SrMgAgAl2 in Imm2, neutral Al vacancy (5-fold site), 25-atom cell, from the pure elements by HSE06 (remark: doubtful: it includes the strain energy of another functional's geometry) → defect formation enthalpy ΔHf 1.03 eV
Ag5Zn2Ga4 in P-1, neutral Ag vacancy (site 3 of 3), 33-atom cell, from the pure elements by r2SCAN → defect formation enthalpy ΔHf 0.51 eV
V3Ru2 in P4/mmm by MACE-MPA-0 (machine-learned potential) → G_VRH 82.86 GPa, polycrystalline Young's modulus (Hill) 222.3 GPa, stiffness matrix element C11 317.0 GPa, stiffness matrix element C12 184.2 GPa, stiffness matrix element C13 192.6 GPa, stiffness matrix element C33 325.7 GPa
Hg3Mg2S4Se in Imm2 by PBEsol → N(E) within ~0.4 eV of EF 0.248 states/eV per atom
CdSnTe2 in P4/mmm by M06-SX → computed VBM–CBM gap 0.00 eV
Ag2Sn3Se8 in C2/m by r2SCAN → a 13.03 Å, lattice parameter b 7.619 Å, unit-cell parameter c 6.943 Å, volumetric mass density 5.871 g/cm³, average nearest-neighbour interatomic distance 2.655 Å, angle β between the conventional lattice vectors a and c 98.90 deg
Nb3B2 in P4/mbm, (101) surface, 7.2 Å film by PBEsol → N(E) within ~0.2 eV of EF 0.572 states/eV per atom
TaWMo14 in P4/mmm, neutral molybdenum vacancy (VMo) (site 1 of 5), 32 atoms per supercell by r2SCAN → average outward displacement of the defect's nearest neighbors -0.005 Å, largest atomic shift in the host crystal 0.032 Å
Nb5W4 (110) surface in I4/mmm, 13.7 Å thick film by vdW-DF3-opt1 (remark: doubtful: it includes the strain energy of another functional's geometry) → surface energy γ 2.84 J/m²
zinc metagermanate in Pnma, B on the Zn site, 1 in 8 by PBEsol → energy of substitution 0.57 eV
YAu6Al in C2/m by HSE06 (remark: doubtful: it includes the strain energy of another functional's geometry) → enthalpy of formation -0.46 eV/atom
YFe2GeP (100) surface in I4mm, 7.7 Å thick film by LDA (remark: doubtful) → net spin moment 0.03 μB per atom